First-principles data

Within transition-state theory on optB88-vdW//r2SCAN+rVV10, the reaction Ta(NtBu)(NMe2)3 → C10H26N4Ta* + H* (by C-H scission; Ta(NtBu)(NMe2)3 = (tert-butylimido)tris(dimethylamido)tantalum) on bare W(110) (1.13 nm² cell, gas at 10 Pa) (remark: r2SCAN+rVV10 missed its lab check on sticking probabilities; with estimated vibrations) is found to have a log10 of the net rate per site in s⁻¹, ignoring competing reactions (150 °C) of 4.1, a log10 of the net rate per site in s⁻¹, ignoring competing reactions (250 °C) of 4.1, a log10 of the net rate per site in s⁻¹, ignoring competing reactions (350 °C) of 4.0 and a log10 of the net rate per site in s⁻¹, ignoring competing reactions (450 °C) of 4.0.
The reaction O-[C4H12NSi]* + HfCp(NMe2)3 → O-Hf(C5H5)(NMe2)2* + [C4H12NSi]NMe2 (HfCp(NMe2)3 = (cyclopentadienyl)tris(dimethylamido)hafnium) at a full inhibitor layer of bis(dimethylamino)dimethylsilane (bound by SiMe2(NMe2)2 + H* → SiC4H12N* + C2H7N; 1.7 per nm²), less one molecule per cell, on amorphous HfO2 with 6.7 OH per nm² (1.19 nm² cell, gas at 10 Pa) was studied in transition-state theory on rev-vdW-DF2//r2SCAN+rVV10 (remark: not checked against measurements; from a constrained structure, not a true saddle; one patch of a glass that a learned potential made; with estimated vibrations), where its log10 of the net rate per site in s⁻¹, ignoring competing reactions (150 °C) equals -17.3, its log10 of the net rate per site in s⁻¹, ignoring competing reactions (250 °C) equals -15.4 and its log10 of the net rate per site in s⁻¹, ignoring competing reactions (350 °C) equals -14.0.
Within transition-state theory on r2SCAN+rVV10, the reaction Si-H* + MoCl5 → Si-MoCl4* + HCl on low-cristobalite SiO₂(101) carrying 4.9 Si-H moieties per nm² (1.63 nm² cell, gas at 10 Pa) (remark: this method missed its lab check on sticking probabilities; with estimated vibrations) is found to have a log10 of the net rate per site in s⁻¹, ignoring competing reactions (150 °C) of -11.0, a log10 of the net rate per site in s⁻¹, ignoring competing reactions (250 °C) of -9.1, a log10 of the net rate per site in s⁻¹, ignoring competing reactions (350 °C) of -7.7 and a log10 of the net rate per site in s⁻¹, ignoring competing reactions (450 °C) of -6.8.
Within transition-state theory on optB88-vdW//r2SCAN+rVV10, the reaction RuO4 → RuO3* + O* at a full inhibitor layer of trimethoxy(propyl)silane (bound by Si(nPr)(OMe)3 → SiC6H15O3* + ½ H2; 1.9 per nm²), less one molecule per cell, on clean (0001) surface of ruthenium (1.57 nm² cell, gas at 10 Pa) (remark: not checked against measurements; an unconfirmed saddle; its electronic state is in doubt; with estimated vibrations) is found to have a log10 of the net rate per site in s⁻¹, ignoring competing reactions (150 °C) of 4.3, a log10 of the net rate per site in s⁻¹, ignoring competing reactions (250 °C) of 4.3 and a log10 of the net rate per site in s⁻¹, ignoring competing reactions (350 °C) of 4.2.
The reaction [O]* + Ru(tmm)(CO)3 → [O]Ru(tmm)(CO)2* + CO (Ru(tmm)(CO)3 = tricarbonyl(trimethylenemethane)ruthenium) at a full inhibitor layer of acetic acid (bound by AcOH → C2H3O* + O* + ½ H2; 3.9 per nm²) on bare Mo(110) (1.54 nm² cell, gas at 10 Pa) was studied in transition-state theory on rev-vdW-DF2//r2SCAN+rVV10 (remark: not checked against measurements; from a constrained structure, not a true saddle; the separated products may be too high; the top may be a constrained point on the way into the layer; with estimated vibrations), where its log10 of the net rate per site in s⁻¹, ignoring competing reactions (150 °C) equals -14.7, its log10 of the net rate per site in s⁻¹, ignoring competing reactions (250 °C) equals -12.5 and its log10 of the net rate per site in s⁻¹, ignoring competing reactions (350 °C) equals -10.9.
The reaction N-H* + HfCp(OMe)3 → N-Hf(C5H5)(OMe)2* + MeOH (HfCp(OMe)3 = (cyclopentadienyl)trimethoxohafnium) on amorphous Si₃N₄, surface groups: 4.3 NH₂/nm² + 4.3 NH/nm² (1.16 nm² cell, gas at 10 Pa) was studied in transition-state theory on ωB97M-V//r2SCAN+rVV10 (remark: r2SCAN+rVV10 missed its lab check on sticking probabilities; its edge-sharing tetrahedra may be unusually reactive; one patch of a glass that a learned potential made; the slab has a lower form), where its log10 of the net rate per site in s⁻¹, ignoring competing reactions (150 °C) equals 1.6, its log10 of the net rate per site in s⁻¹, ignoring competing reactions (250 °C) equals 0.4, its log10 of the net rate per site in s⁻¹, ignoring competing reactions (350 °C) equals -0.5 and its log10 of the net rate per site in s⁻¹, ignoring competing reactions (450 °C) equals -1.2.
Within transition-state theory on rev-vdW-DF2//r2SCAN+rVV10, the reaction Si-H* + SiH3Cl → Si-Cl* + SiH4 on Si(100)-(2×1), with one H on each dimer atom (1.18 nm² cell, gas at 10 Pa) (remark: this method missed its lab check on sticking probabilities) is found to have a log10 of the net rate per site in s⁻¹, ignoring competing reactions (150 °C) of -15.0, a log10 of the net rate per site in s⁻¹, ignoring competing reactions (250 °C) of -11.8, a log10 of the net rate per site in s⁻¹, ignoring competing reactions (350 °C) of -9.6 and a log10 of the net rate per site in s⁻¹, ignoring competing reactions (450 °C) of -8.0.
Within transition-state theory on HSE06-D3(BJ)//r2SCAN+rVV10, the reaction O-[C3H9Si]* + MoO2Cl2 → O-MoO2Cl* + [C3H9Si]Cl at a full inhibitor layer of (diethylamino)trimethylsilane (bound by SiMe3(NEt2) + H* → SiC3H9* + C4H11N; 2.7 per nm²), less one molecule per cell, on a-Al₂O₃ with a surface OH coverage of 7.2 per nm² (1.11 nm² cell, gas at 10 Pa) (remark: not checked against measurements; one patch of a glass that a learned potential made; the slab has a lower form; with estimated vibrations) is found to have a log10 of the net rate per site in s⁻¹, ignoring competing reactions (250 °C) of -3.4, a log10 of the net rate per site in s⁻¹, ignoring competing reactions (400 °C) of -3.0 and a log10 of the net rate per site in s⁻¹, ignoring competing reactions (550 °C) of -2.8.
The reaction HfCl4 → HfCl3* + Cl* at a full inhibitor layer of hexanethiol (bound by HexSH → C6H13S* + ½ H2; 6.1 per nm²) on clean (111) surface of copper (1.48 nm² cell, gas at 10 Pa) was studied in transition-state theory on r2SCAN+rVV10 (remark: not checked against measurements; a product has no bond to the surface, and might desorb; an inhibitor lifts off the surface, over an unknown barrier; from a constrained structure, not a true saddle; includes a rearrangement of the surface; the inhibitors move aside, over an unknown barrier; the product can fall back, so it assumes a further step that takes 1 s; the top may be a constrained point on the way into the layer; with estimated vibrations), where its log10 of the net rate per site in s⁻¹, ignoring competing reactions (150 °C) equals -21.2, its log10 of the net rate per site in s⁻¹, ignoring competing reactions (250 °C) equals -19.5 and its log10 of the net rate per site in s⁻¹, ignoring competing reactions (350 °C) equals -18.3.
The reaction EtSH → SH* + C2H5* (EtSH = ethanethiol) on clean (100) surface of TiN (1.16 nm² cell, gas at 10 Pa) was studied in transition-state theory on optB88-vdW//r2SCAN+rVV10 (remark: r2SCAN+rVV10 missed its lab check on sticking probabilities; a lower path may exist; the product can fall back, so it assumes a further step that takes 1 s; with estimated vibrations), where its log10 of the net rate per site in s⁻¹, ignoring competing reactions (150 °C) equals -0.6, its log10 of the net rate per site in s⁻¹, ignoring competing reactions (250 °C) equals -0.8, its log10 of the net rate per site in s⁻¹, ignoring competing reactions (350 °C) equals -2.6 and its log10 of the net rate per site in s⁻¹, ignoring competing reactions (450 °C) equals -3.9.
Within transition-state theory on rev-vdW-DF2//r2SCAN+rVV10, the reaction O-H* + Ru(tmm)(CO)3 → O-Ru(CO)3(tmm·H)* (Ru(tmm)(CO)3 = tricarbonyl(trimethylenemethane)ruthenium) at a full inhibitor layer of trimethoxy(propyl)silane (bound by Si(nPr)(OMe)3 + H* → SiC5H13O2* + CH4O; 2.0 per nm²), less one molecule per cell, on amorphous TiO2 with 4.1 OH per nm² (1.46 nm² cell, gas at 10 Pa) (remark: not checked against measurements; one patch of a glass that a learned potential made; the product can fall back, so it assumes a further step that takes 1 s; with estimated vibrations) is found to have a log10 of the net rate per site in s⁻¹, ignoring competing reactions (150 °C) of -8.5, a log10 of the net rate per site in s⁻¹, ignoring competing reactions (250 °C) of -9.3 and a log10 of the net rate per site in s⁻¹, ignoring competing reactions (350 °C) of -10.0.